According to HSE06 ΔSCF, a Ge atom (bonded to 4 Ge at 2.45 to 2.46 Å; 6.9 Å into the Ge from the interface) in a stack of GeO2 on Ge(110) (remark: atoms' shifts narrowly missed their lab check; one small model of the interface) has a Ge 2p BE shift (reference: mean Ge⁰ peak position inside the Ge layer) of 0.00 eV.
According to r2SCAN, an unsupported 2.36-nm-thick nanosheet with (001) faces, made of AsNb in I41md (asymmetric slab of 16 atomic layers, Nb-terminated top surface, 300 K, transport along the higher-conductivity in-plane <100> direction) (remark: not checked against measurements; magnetic here, unlike the bulk, perhaps spuriously) has a ballistic Landauer conductance per width of 5.99 G₀/nm, a Sharvin conductance per unit area of 0.197 ×10¹⁵ S/m², an area-normalized ballistic conductance relative to bulk of 3.90, a conductivity relative to bulk at the same constant relaxation time of 3.20 and a majority-spin fraction of the ballistic conductance of 51 %.